Relaxed structures from a DFT study of the reaction Si-H* + AlMeCl2 → Si-AlCl2* + CH4 (ligand exchange on a hydrogen-ended surface) on Si(100)-(2×1), with one H on each dimer atom

They can include metastable forms, forms that only their symmetry keeps from distorting, and reference structures, such as a clean host or a free molecule. Many lattices were held, and may come from another functional. Learned potentials proposed many of the starting structures, and made any amorphous part.

A slab (1 Al, 1 C, 2 Cl, 27 H and 56 Si atoms), relaxed in r2SCAN+rVV10 with the first 32 atoms held:
87
Lattice="10.8715 0 0 0 10.8715 0 0 0 27.5" pbc="T T F"
H 0.806 0.806 6.006
H 6.239 0.804 6
H 1.912 1.912 6.006
H 7.35 1.914 6
H 3.524 3.524 6.006
H 8.957 3.522 6
H 4.63 4.63 6.006
H 10.068 4.632 6
H 0.804 6.239 6
H 6.242 6.242 6.006
H 7.348 7.348 6.006
H 1.914 7.35 6
H 3.522 8.957 6
H 8.959 8.959 6.006
H 4.632 10.068 6
H 10.066 10.066 6.006
Si 0 0 6.928
Si 5.436 0 6.928
Si 2.718 2.718 6.928
Si 8.154 2.718 6.928
Si 0 5.436 6.928
Si 5.436 5.436 6.928
Si 2.718 8.154 6.928
Si 8.154 8.154 6.928
Si 4.077 1.359 8.287
Si 9.513 1.359 8.287
Si 1.359 4.077 8.287
Si 6.795 4.077 8.287
Si 4.077 6.795 8.287
Si 9.513 6.795 8.287
Si 1.359 9.513 8.287
Si 6.795 9.513 8.287
Si 8.132 0.025 9.643
Si 5.462 2.696 9.642
Si 10.847 2.74 9.643
Si 8.178 5.409 9.64
Si 2.696 5.46 9.643
Si 0.025 8.133 9.643
Si 5.412 8.176 9.641
Si 2.738 10.849 9.64
Si 1.357 1.358 10.916
Si 4.082 4.078 10.913
Si 6.791 6.785 10.909
Si 9.516 9.519 10.917
Si 6.801 1.365 11.085
Si 9.509 4.072 11.083
Si 1.359 6.796 11.082
Si 4.074 9.514 11.077
Si -0.001 0.006 12.246
Si 2.722 2.717 12.217
Si 5.441 5.431 12.238
Si 8.158 8.141 12.211
Si 5.428 0.012 12.469
Si 8.15 2.725 12.502
Si -0.001 5.43 12.474
Si 2.718 8.158 12.482
Si 3.997 1.44 13.717
Si 1.44 3.998 13.701
Si 4.153 6.721 13.718
Si 9.432 6.861 13.711
Si 6.85 9.421 13.681
Si 1.291 9.593 13.731
Si 9.608 1.316 13.751
Si 6.713 4.154 13.75
Si 8.684 10.321 14.833
Si 4.909 3.229 14.949
Si 3.214 4.935 14.929
Si 5.942 7.65 14.937
Si 10.384 8.629 14.936
Si 2.224 0.509 14.953
Si 0.542 2.226 14.964
Si 7.647 5.952 14.952
H 8.161 10.598 16.246
H 2.624 0.133 16.34
H 0.215 2.656 16.347
H 2.824 5.312 16.319
H 8.031 5.612 16.349
H 5.565 8.055 16.324
H 10.711 8.266 16.341
H 5.236 2.85 16.351
Cl 8.173 2.648 17.08
Al 8.472 0.678 17.81
Cl 10.505 0.17 18.097
H 6.09 10.841 18.326
C 7.061 10.689 18.809
H 7.229 9.613 18.906
H 6.992 0.233 19.82

A slab (1 Al, 1 C, 2 Cl, 27 H and 56 Si atoms), relaxed in r2SCAN+rVV10 with the first 32 atoms held:
87
Lattice="10.8715 0 0 0 10.8715 0 0 0 27.5" pbc="T T F"
H 0.806 0.806 6.006
H 6.239 0.804 6
H 1.912 1.912 6.006
H 7.35 1.914 6
H 3.524 3.524 6.006
H 8.957 3.522 6
H 4.63 4.63 6.006
H 10.068 4.632 6
H 0.804 6.239 6
H 6.242 6.242 6.006
H 7.348 7.348 6.006
H 1.914 7.35 6
H 3.522 8.957 6
H 8.959 8.959 6.006
H 4.632 10.068 6
H 10.066 10.066 6.006
Si 0 0 6.928
Si 5.436 0 6.928
Si 2.718 2.718 6.928
Si 8.154 2.718 6.928
Si 0 5.436 6.928
Si 5.436 5.436 6.928
Si 2.718 8.154 6.928
Si 8.154 8.154 6.928
Si 4.077 1.359 8.287
Si 9.513 1.359 8.287
Si 1.359 4.077 8.287
Si 6.795 4.077 8.287
Si 4.077 6.795 8.287
Si 9.513 6.795 8.287
Si 1.359 9.513 8.287
Si 6.795 9.513 8.287
Si 8.129 0.025 9.642
Si 5.459 2.694 9.642
Si 10.847 2.742 9.642
Si 8.177 5.414 9.642
Si 2.695 5.459 9.643
Si 0.022 8.13 9.641
Si 5.414 8.176 9.643
Si 2.746 10.847 9.639
Si 1.364 1.359 10.905
Si 4.079 4.077 10.915
Si 6.795 6.794 10.918
Si 9.51 9.512 10.912
Si 6.794 1.361 11.083
Si 9.509 4.077 11.082
Si 1.358 6.794 11.08
Si 4.079 9.512 11.082
Si 0.005 0 12.213
Si 2.717 2.718 12.223
Si 5.44 5.429 12.233
Si 8.153 8.155 12.232
Si 5.435 0.005 12.484
Si 8.148 2.721 12.487
Si 10.866 5.438 12.479
Si 2.717 8.154 12.478
Si 9.592 1.276 13.698
Si 3.996 1.438 13.721
Si 1.432 4.001 13.711
Si 6.715 4.15 13.739
Si 4.15 6.715 13.712
Si 9.43 6.871 13.724
Si 6.867 9.436 13.726
Si 1.276 9.588 13.71
Si 2.202 0.505 14.925
Si 0.505 2.208 14.923
Si 4.911 3.23 14.945
Si 3.214 4.933 14.933
Si 7.645 5.943 14.949
Si 5.938 7.638 14.936
Si 10.362 8.663 14.935
Si 8.661 10.372 14.947
H 2.56 0.126 16.325
H 0.141 2.577 16.322
H 5.251 2.853 16.346
H 2.834 5.316 16.324
H 8.023 5.587 16.347
H 5.549 8.004 16.33
H 10.748 8.29 16.327
H 6.12 10.611 16.904
Al 8.333 0.381 17.173
Cl 8.066 2.457 17.388
H 4.601 0.22 17.63
C 5.6 10.726 17.87
H 5.557 9.752 18.353
H 6.087 0.576 18.527
Cl 8.948 10.191 18.869

A slab (1 Al, 1 C, 2 Cl, 27 H and 56 Si atoms), relaxed in r2SCAN+rVV10 with the first 32 atoms held:
87
Lattice="10.8715 0 0 0 10.8715 0 0 0 27.5" pbc="T T F"
H 0.806 0.806 6.005
H 6.239 0.804 6
H 1.912 1.912 6.005
H 7.35 1.914 6
H 3.524 3.524 6.005
H 8.957 3.522 6
H 4.63 4.63 6.005
H 10.068 4.632 6
H 0.804 6.239 6
H 6.242 6.242 6.005
H 7.348 7.348 6.005
H 1.914 7.35 6
H 3.522 8.957 6
H 8.959 8.959 6.005
H 4.632 10.068 6
H 10.066 10.066 6.005
Si 0 0 6.928
Si 5.436 0 6.928
Si 2.718 2.718 6.928
Si 8.154 2.718 6.928
Si 0 5.436 6.928
Si 5.436 5.436 6.928
Si 2.718 8.154 6.928
Si 8.154 8.154 6.928
Si 4.077 1.359 8.287
Si 9.513 1.359 8.287
Si 1.359 4.077 8.287
Si 6.795 4.077 8.287
Si 4.077 6.795 8.287
Si 9.513 6.795 8.287
Si 1.359 9.513 8.287
Si 6.795 9.513 8.287
Si 8.132 0.025 9.642
Si 5.463 2.695 9.641
Si 10.846 2.74 9.642
Si 8.177 5.409 9.64
Si 2.696 5.46 9.642
Si 0.024 8.133 9.642
Si 5.411 8.177 9.641
Si 2.736 10.849 9.641
Si 1.354 1.358 10.917
Si 4.083 4.079 10.911
Si 6.79 6.786 10.907
Si 9.516 9.518 10.916
Si 6.802 1.364 11.083
Si 9.508 4.072 11.083
Si 1.359 6.797 11.08
Si 4.072 9.513 11.077
Si 10.868 0.004 12.248
Si 2.723 2.717 12.215
Si 5.441 5.431 12.237
Si 8.158 8.142 12.209
Si 5.428 0.011 12.467
Si 8.149 2.724 12.502
Si 0 5.43 12.471
Si 2.718 8.156 12.483
Si 3.998 1.44 13.714
Si 1.441 3.998 13.698
Si 6.712 4.153 13.748
Si 4.154 6.719 13.719
Si 9.431 6.859 13.706
Si 6.849 9.42 13.68
Si 1.29 9.593 13.733
Si 9.606 1.315 13.755
Si 8.684 10.315 14.834
Si 4.91 3.227 14.948
Si 3.214 4.932 14.929
Si 7.648 5.95 14.949
Si 5.944 7.647 14.936
Si 10.383 8.623 14.935
Si 2.225 0.51 14.951
Si 0.544 2.229 14.961
H 2.63 0.133 16.335
H 0.213 2.666 16.339
H 5.242 2.844 16.348
H 2.823 5.31 16.318
H 8.035 5.61 16.347
H 5.573 8.057 16.323
H 10.705 8.259 16.341
H 8.159 10.577 16.252
Cl 8.179 2.608 17.091
Al 8.537 0.644 17.808
Cl 10.586 0.151 18.012
H 6.193 10.84 18.533
H 7.353 9.553 18.916
C 7.205 10.637 18.896
H 7.262 0.123 19.93

A slab (1 Al, 1 C, 2 Cl, 27 H and 56 Si atoms), relaxed in r2SCAN+rVV10 with the first 32 atoms held:
87
Lattice="10.8715 0 0 0 10.8715 0 0 0 27.5" pbc="T T F"
H 0.806 0.806 6.005
H 6.239 0.804 6
H 1.912 1.912 6.005
H 7.35 1.914 6
H 3.524 3.524 6.005
H 8.957 3.522 6
H 4.63 4.63 6.005
H 10.068 4.632 6
H 0.804 6.239 6
H 6.242 6.242 6.005
H 7.348 7.348 6.005
H 1.914 7.35 6
H 3.522 8.957 6
H 8.959 8.959 6.005
H 4.632 10.068 6
H 10.066 10.066 6.005
Si 0 0 6.928
Si 5.436 0 6.928
Si 2.718 2.718 6.928
Si 8.154 2.718 6.928
Si 0 5.436 6.928
Si 5.436 5.436 6.928
Si 2.718 8.154 6.928
Si 8.154 8.154 6.928
Si 4.077 1.359 8.287
Si 9.513 1.359 8.287
Si 1.359 4.077 8.287
Si 6.795 4.077 8.287
Si 4.077 6.795 8.287
Si 9.513 6.795 8.287
Si 1.359 9.513 8.287
Si 6.795 9.513 8.287
Si 8.131 0.023 9.643
Si 5.459 2.694 9.641
Si 10.848 2.742 9.641
Si 8.178 5.412 9.64
Si 2.694 5.46 9.642
Si 0.023 8.131 9.643
Si 5.412 8.178 9.641
Si 2.742 10.848 9.64
Si 1.362 1.361 10.91
Si 4.078 4.076 10.911
Si 6.793 6.792 10.91
Si 9.512 9.512 10.918
Si 6.795 1.359 11.082
Si 9.513 4.079 11.079
Si 1.357 6.797 11.083
Si 4.075 9.512 11.08
Si 0.01 -0.001 12.226
Si 2.72 2.718 12.225
Si 5.435 5.434 12.224
Si 8.155 8.145 12.228
Si 5.428 0.005 12.48
Si 8.149 2.726 12.479
Si 10.87 5.435 12.483
Si 2.719 8.154 12.483
Si 9.609 1.307 13.708
Si 3.995 1.438 13.724
Si 1.438 3.998 13.715
Si 6.716 4.16 13.722
Si 4.156 6.715 13.714
Si 9.43 6.864 13.728
Si 6.846 9.417 13.711
Si 1.289 9.596 13.726
Si 8.69 10.337 14.836
Si 4.929 3.227 14.939
Si 3.225 4.929 14.937
Si 10.39 8.637 14.946
Si 2.213 0.511 14.957
Si 0.517 2.221 14.955
Si 7.643 5.939 14.959
Si 5.933 7.635 14.955
H 8.219 10.816 16.211
H 2.61 0.132 16.343
H 0.123 2.635 16.329
H 5.31 2.85 16.332
H 2.846 5.309 16.328
H 8.018 5.536 16.343
H 5.515 8.026 16.329
H 10.758 8.274 16.338
Al 8.564 10.459 18.017
Cl 10.63 0.042 18.074
Cl 8.121 8.39 18.054
H 6.279 0.69 18.158
H 7.559 1.899 18.37
C 7.256 0.877 18.615
H 7.121 0.823 19.7

A slab (1 Al, 1 C, 2 Cl, 27 H and 56 Si atoms), relaxed in r2SCAN+rVV10 with the first 32 atoms held:
87
Lattice="10.8715 0 0 0 10.8715 0 0 0 27.5" pbc="T T F"
H 0.806 0.806 6.006
H 6.239 0.804 6
H 1.912 1.912 6.006
H 7.35 1.914 6
H 3.524 3.524 6.006
H 8.957 3.522 6
H 4.63 4.63 6.006
H 10.068 4.632 6
H 0.804 6.239 6
H 6.242 6.242 6.006
H 7.348 7.348 6.006
H 1.914 7.35 6
H 3.522 8.957 6
H 8.959 8.959 6.006
H 4.632 10.068 6
H 10.066 10.066 6.006
Si 0 0 6.928
Si 5.436 0 6.928
Si 2.718 2.718 6.928
Si 8.154 2.718 6.928
Si 0 5.436 6.928
Si 5.436 5.436 6.928
Si 2.718 8.154 6.928
Si 8.154 8.154 6.928
Si 4.077 1.359 8.287
Si 9.513 1.359 8.287
Si 1.359 4.077 8.287
Si 6.795 4.077 8.287
Si 4.077 6.795 8.287
Si 9.513 6.795 8.287
Si 1.359 9.513 8.287
Si 6.795 9.513 8.287
Si 8.132 0.025 9.643
Si 5.463 2.695 9.641
Si 10.847 2.74 9.643
Si 8.178 5.409 9.64
Si 2.696 5.459 9.642
Si 0.024 8.133 9.643
Si 5.412 8.177 9.641
Si 2.737 10.849 9.642
Si 1.355 1.358 10.918
Si 4.083 4.078 10.912
Si 6.791 6.786 10.909
Si 9.516 9.518 10.917
Si 6.802 1.364 11.084
Si 9.508 4.071 11.083
Si 1.359 6.796 11.081
Si 4.073 9.513 11.077
Si 10.868 0.004 12.248
Si 2.723 2.717 12.216
Si 5.441 5.431 12.237
Si 8.158 8.143 12.212
Si 5.429 0.01 12.469
Si 8.15 2.724 12.502
Si 0 5.43 12.472
Si 2.718 8.156 12.483
Si 3.998 1.439 13.715
Si 1.44 3.998 13.698
Si 6.713 4.154 13.748
Si 4.153 6.719 13.719
Si 9.431 6.859 13.709
Si 6.849 9.42 13.684
Si 1.291 9.593 13.732
Si 9.606 1.314 13.755
Si 8.683 10.318 14.84
Si 4.911 3.227 14.948
Si 3.214 4.932 14.929
Si 5.943 7.648 14.937
Si 10.383 8.626 14.936
Si 2.225 0.509 14.951
Si 0.544 2.227 14.962
Si 7.648 5.95 14.95
H 2.628 0.13 16.335
H 0.216 2.664 16.341
H 5.243 2.845 16.348
H 2.823 5.309 16.319
H 8.033 5.611 16.348
H 5.571 8.057 16.324
H 10.708 8.261 16.342
H 8.165 10.593 16.258
Cl 8.192 2.635 17.098
Al 8.542 0.671 17.819
Cl 10.586 0.163 18.021
H 6.196 10.833 18.499
C 7.199 10.685 18.911
H 7.377 9.609 18.999
H 7.203 0.232 19.923

A slab (1 Al, 2 Cl, 23 H and 56 Si atoms), relaxed in r2SCAN+rVV10 with the first 32 atoms held:
82
Lattice="10.8715 0 0 0 10.8715 0 0 0 27.5" pbc="T T F"
H 0.806 0.806 6.005
H 6.239 0.804 6
H 1.912 1.912 6.005
H 7.35 1.914 6
H 3.524 3.524 6.005
H 8.957 3.522 6
H 4.63 4.63 6.005
H 10.068 4.632 6
H 0.804 6.239 6
H 6.242 6.242 6.005
H 7.348 7.348 6.005
H 1.914 7.35 6
H 3.522 8.957 6
H 8.959 8.959 6.005
H 4.632 10.068 6
H 10.066 10.066 6.005
Si 0 0 6.928
Si 5.436 0 6.928
Si 2.718 2.718 6.928
Si 8.154 2.718 6.928
Si 0 5.436 6.928
Si 5.436 5.436 6.928
Si 2.718 8.154 6.928
Si 8.154 8.154 6.928
Si 4.077 1.359 8.287
Si 9.513 1.359 8.287
Si 1.359 4.077 8.287
Si 6.795 4.077 8.287
Si 4.077 6.795 8.287
Si 9.513 6.795 8.287
Si 1.359 9.513 8.287
Si 6.795 9.513 8.287
Si 8.13 0.024 9.642
Si 5.458 2.695 9.641
Si 10.848 2.742 9.641
Si 8.178 5.411 9.64
Si 2.694 5.459 9.643
Si 0.023 8.13 9.641
Si 5.413 8.176 9.642
Si 2.744 10.848 9.64
Si 1.363 1.36 10.908
Si 4.078 4.077 10.914
Si 6.793 6.79 10.912
Si 9.512 9.512 10.913
Si 6.794 1.361 11.082
Si 9.51 4.077 11.081
Si 1.358 6.795 11.082
Si 4.077 9.512 11.082
Si 0.003 0.002 12.219
Si 2.716 2.719 12.225
Si 5.438 5.432 12.231
Si 8.153 8.148 12.222
Si 5.435 0.003 12.482
Si 8.148 2.723 12.484
Si 10.869 5.437 12.481
Si 2.717 8.153 12.482
Si 9.596 1.288 13.704
Si 3.997 1.438 13.719
Si 1.435 4.002 13.718
Si 6.715 4.154 13.733
Si 4.155 6.717 13.718
Si 9.425 6.867 13.721
Si 6.869 9.426 13.711
Si 1.279 9.594 13.716
Si 2.207 0.509 14.936
Si 0.506 2.213 14.936
Si 4.919 3.227 14.942
Si 3.22 4.933 14.938
Si 5.939 7.646 14.944
Si 10.361 8.659 14.931
Si 8.664 10.374 14.924
Si 7.642 5.943 14.953
H 2.584 0.129 16.33
H 0.125 2.583 16.33
H 5.278 2.847 16.339
H 2.841 5.311 16.33
H 8.025 5.569 16.345
H 5.551 8.035 16.331
H 10.735 8.291 16.328
Al 8.04 0.133 17.159
Cl 8.013 2.143 17.742
Cl 7.487 9.578 18.58

A slab (1 Al, 2 Cl, 23 H and 56 Si atoms), relaxed in r2SCAN+rVV10 with the first 32 atoms held:
82
Lattice="10.8715 0 0 0 10.8715 0 0 0 27.5" pbc="T T F"
H 0.806 0.806 6.005
H 6.239 0.804 6
H 1.912 1.912 6.005
H 7.35 1.914 6
H 3.524 3.524 6.005
H 8.957 3.522 6
H 4.63 4.63 6.005
H 10.068 4.632 6
H 0.804 6.239 6
H 6.242 6.242 6.005
H 7.348 7.348 6.005
H 1.914 7.35 6
H 3.522 8.957 6
H 8.959 8.959 6.005
H 4.632 10.068 6
H 10.066 10.066 6.005
Si 0 0 6.928
Si 5.436 0 6.928
Si 2.718 2.718 6.928
Si 8.154 2.718 6.928
Si 0 5.436 6.928
Si 5.436 5.436 6.928
Si 2.718 8.154 6.928
Si 8.154 8.154 6.928
Si 4.077 1.359 8.287
Si 9.513 1.359 8.287
Si 1.359 4.077 8.287
Si 6.795 4.077 8.287
Si 4.077 6.795 8.287
Si 9.513 6.795 8.287
Si 1.359 9.513 8.287
Si 6.795 9.513 8.287
Si 8.13 0.024 9.642
Si 5.458 2.697 9.643
Si 10.85 2.739 9.642
Si 8.179 5.406 9.638
Si 2.695 5.458 9.642
Si 0.025 8.131 9.641
Si 5.412 8.179 9.639
Si 2.739 10.85 9.643
Si 1.358 1.36 10.92
Si 4.075 4.076 10.918
Si 6.793 6.787 10.9
Si 9.514 9.514 10.911
Si 6.794 1.36 11.082
Si 9.512 4.07 11.082
Si 1.361 6.796 11.081
Si 4.079 9.517 11.08
Si 10.864 0.004 12.235
Si 2.723 2.713 12.236
Si 5.434 5.443 12.225
Si 8.16 8.138 12.205
Si 5.435 0.006 12.484
Si 8.147 2.719 12.489
Si 0.002 5.43 12.475
Si 2.719 8.162 12.478
Si 9.589 1.291 13.737
Si 4.006 1.441 13.741
Si 1.436 4.002 13.718
Si 6.712 4.162 13.718
Si 4.152 6.728 13.718
Si 9.438 6.864 13.705
Si 6.886 9.425 13.682
Si 1.286 9.599 13.717
Si 0.514 2.216 14.948
Si 4.921 3.251 14.944
Si 3.217 4.945 14.933
Si 7.654 5.943 14.934
Si 5.958 7.649 14.922
Si 10.376 8.647 14.92
Si 8.669 10.344 14.933
Si 2.213 0.507 14.951
H 2.579 0.122 16.344
H 0.137 2.597 16.341
H 5.295 2.927 16.346
H 2.838 5.324 16.325
H 8.027 5.57 16.33
H 5.615 8.054 16.322
H 10.75 8.267 16.312
Al 7.691 10.365 17.131
Cl 5.806 0.329 17.485
Cl 8.548 9.295 18.707

A slab (1 Al, 2 Cl, 23 H and 56 Si atoms), relaxed in r2SCAN+rVV10 with the first 32 atoms held:
82
Lattice="10.8715 0 0 0 10.8715 0 0 0 27.5" pbc="T T F"
H 0.806 0.806 6.005
H 6.239 0.804 6
H 1.912 1.912 6.005
H 7.35 1.914 6
H 3.524 3.524 6.005
H 8.957 3.522 6
H 4.63 4.63 6.005
H 10.068 4.632 6
H 0.804 6.239 6
H 6.242 6.242 6.005
H 7.348 7.348 6.005
H 1.914 7.35 6
H 3.522 8.957 6
H 8.959 8.959 6.005
H 4.632 10.068 6
H 10.066 10.066 6.005
Si 0 0 6.928
Si 5.436 0 6.928
Si 2.718 2.718 6.928
Si 8.154 2.718 6.928
Si 0 5.436 6.928
Si 5.436 5.436 6.928
Si 2.718 8.154 6.928
Si 8.154 8.154 6.928
Si 4.077 1.359 8.287
Si 9.513 1.359 8.287
Si 1.359 4.077 8.287
Si 6.795 4.077 8.287
Si 4.077 6.795 8.287
Si 9.513 6.795 8.287
Si 1.359 9.513 8.287
Si 6.795 9.513 8.287
Si 8.131 0.023 9.645
Si 5.46 2.693 9.642
Si 10.848 2.741 9.639
Si 8.178 5.41 9.639
Si 2.693 5.461 9.643
Si 0.019 8.134 9.645
Si 5.412 8.177 9.639
Si 2.744 10.847 9.639
Si 1.364 1.361 10.906
Si 4.077 4.076 10.911
Si 6.791 6.789 10.905
Si 9.51 9.514 10.926
Si 6.796 1.358 11.087
Si 9.512 4.074 11.079
Si 1.355 6.799 11.082
Si 4.079 9.513 11.079
Si 0.004 0.013 12.227
Si 2.719 2.718 12.223
Si 5.435 5.434 12.222
Si 8.139 8.148 12.226
Si 5.431 0 12.486
Si 8.153 2.722 12.487
Si -0.001 5.431 12.478
Si 2.722 8.154 12.479
Si 9.609 1.301 13.723
Si 3.996 1.44 13.722
Si 1.439 4 13.713
Si 6.713 4.158 13.721
Si 4.155 6.714 13.713
Si 9.407 6.844 13.713
Si 6.851 9.416 13.723
Si 1.309 9.617 13.715
Si 10.326 8.697 14.821
Si 4.926 3.229 14.938
Si 3.223 4.931 14.934
Si 8.609 10.415 14.921
Si 2.215 0.526 14.963
Si 0.514 2.231 14.957
Si 7.628 5.939 14.962
Si 5.923 7.639 14.957
H 2.61 0.133 16.344
H 0.13 2.642 16.336
H 5.304 2.851 16.331
H 2.842 5.313 16.325
H 8.02 5.543 16.343
H 5.511 8.022 16.336
H 10.61 8.411 16.294
Al 9.129 9.893 17.189
Cl 10.63 0.064 18.213
Cl 8.077 8.4 18.214

A slab (1 Al, 2 Cl, 23 H and 56 Si atoms), relaxed in r2SCAN+rVV10 with the first 32 atoms held:
82
Lattice="10.8715 0 0 0 10.8715 0 0 0 27.5" pbc="T T F"
H 0.806 0.806 6.006
H 6.239 0.804 6
H 1.912 1.912 6.006
H 7.35 1.914 6
H 3.524 3.524 6.006
H 8.957 3.522 6
H 4.63 4.63 6.006
H 10.068 4.632 6
H 0.804 6.239 6
H 6.242 6.242 6.006
H 7.348 7.348 6.006
H 1.914 7.35 6
H 3.522 8.957 6
H 8.959 8.959 6.006
H 4.632 10.068 6
H 10.066 10.066 6.006
Si 0 0 6.928
Si 5.436 0 6.928
Si 2.718 2.718 6.928
Si 8.154 2.718 6.928
Si 0 5.436 6.928
Si 5.436 5.436 6.928
Si 2.718 8.154 6.928
Si 8.154 8.154 6.928
Si 4.077 1.359 8.287
Si 9.513 1.359 8.287
Si 1.359 4.077 8.287
Si 6.795 4.077 8.287
Si 4.077 6.795 8.287
Si 9.513 6.795 8.287
Si 1.359 9.513 8.287
Si 6.795 9.513 8.287
Si 8.131 0.023 9.643
Si 5.459 2.695 9.642
Si 10.849 2.742 9.643
Si 8.178 5.412 9.64
Si 2.695 5.459 9.643
Si 0.023 8.13 9.642
Si 5.414 8.176 9.643
Si 2.744 10.847 9.641
Si 1.362 1.357 10.91
Si 4.079 4.077 10.917
Si 6.794 6.789 10.914
Si 9.511 9.512 10.914
Si 6.795 1.361 11.083
Si 9.51 4.076 11.081
Si 1.357 6.797 11.082
Si 4.079 9.512 11.083
Si 0.004 0.001 12.223
Si 2.716 2.719 12.226
Si 5.439 5.431 12.235
Si 8.153 8.147 12.226
Si 5.436 0.003 12.484
Si 8.149 2.721 12.487
Si 10.867 5.436 12.482
Si 2.717 8.153 12.483
Si 9.597 1.285 13.707
Si 3.998 1.437 13.719
Si 1.433 4.002 13.718
Si 6.715 4.152 13.737
Si 4.155 6.719 13.72
Si 9.426 6.866 13.726
Si 6.87 9.426 13.716
Si 1.28 9.593 13.721
Si 2.209 0.51 14.939
Si 0.508 2.212 14.938
Si 4.914 3.228 14.944
Si 3.218 4.934 14.937
Si 5.939 7.645 14.949
Si 10.362 8.657 14.936
Si 8.665 10.372 14.928
Si 7.642 5.941 14.957
H 2.586 0.132 16.333
H 0.128 2.583 16.332
H 5.265 2.849 16.342
H 2.84 5.31 16.33
H 8.023 5.569 16.35
H 5.554 8.033 16.336
H 10.737 8.293 16.334
Al 8.024 0.203 17.136
Cl 8.017 2.239 17.623
Cl 7.401 9.732 18.608

A slab (1 Al, 2 Cl, 23 H and 56 Si atoms), relaxed in r2SCAN+rVV10 with the first 32 atoms held:
82
Lattice="10.8715 0 0 0 10.8715 0 0 0 27.5" pbc="T T F"
H 0.806 0.806 6.006
H 6.239 0.804 6
H 1.912 1.912 6.006
H 7.35 1.914 6
H 3.524 3.524 6.006
H 8.957 3.522 6
H 4.63 4.63 6.006
H 10.068 4.632 6
H 0.804 6.239 6
H 6.242 6.242 6.006
H 7.348 7.348 6.006
H 1.914 7.35 6
H 3.522 8.957 6
H 8.959 8.959 6.006
H 4.632 10.068 6
H 10.066 10.066 6.006
Si 0 0 6.928
Si 5.436 0 6.928
Si 2.718 2.718 6.928
Si 8.154 2.718 6.928
Si 0 5.436 6.928
Si 5.436 5.436 6.928
Si 2.718 8.154 6.928
Si 8.154 8.154 6.928
Si 4.077 1.359 8.287
Si 9.513 1.359 8.287
Si 1.359 4.077 8.287
Si 6.795 4.077 8.287
Si 4.077 6.795 8.287
Si 9.513 6.795 8.287
Si 1.359 9.513 8.287
Si 6.795 9.513 8.287
Si 8.13 0.024 9.642
Si 5.459 2.695 9.642
Si 10.848 2.742 9.642
Si 8.178 5.412 9.641
Si 2.695 5.46 9.643
Si 0.023 8.131 9.642
Si 5.413 8.176 9.643
Si 2.744 10.847 9.64
Si 1.363 1.36 10.908
Si 4.078 4.077 10.915
Si 6.793 6.79 10.913
Si 9.512 9.513 10.914
Si 6.795 1.361 11.082
Si 9.511 4.078 11.083
Si 1.357 6.796 11.083
Si 4.076 9.512 11.083
Si 0.005 0.002 12.22
Si 2.717 2.719 12.225
Si 5.438 5.432 12.232
Si 8.153 8.149 12.224
Si 5.435 0.003 12.481
Si 8.15 2.723 12.485
Si 10.868 5.438 12.484
Si 2.716 8.153 12.483
Si 9.599 1.289 13.703
Si 3.997 1.438 13.718
Si 1.435 4.001 13.718
Si 6.716 4.154 13.735
Si 4.154 6.717 13.718
Si 9.425 6.871 13.725
Si 6.867 9.427 13.711
Si 1.278 9.594 13.719
Si 2.21 0.509 14.937
Si 0.509 2.212 14.937
Si 4.918 3.227 14.942
Si 3.22 4.933 14.937
Si 5.936 7.646 14.944
Si 10.357 8.665 14.937
Si 8.657 10.381 14.925
Si 7.641 5.945 14.954
H 2.59 0.128 16.329
H 0.132 2.583 16.331
H 5.272 2.844 16.34
H 2.84 5.312 16.33
H 8.024 5.575 16.347
H 5.55 8.035 16.33
H 10.736 8.291 16.331
Al 7.962 0.23 17.114
Cl 8.068 2.25 17.652
Cl 7.189 9.773 18.525
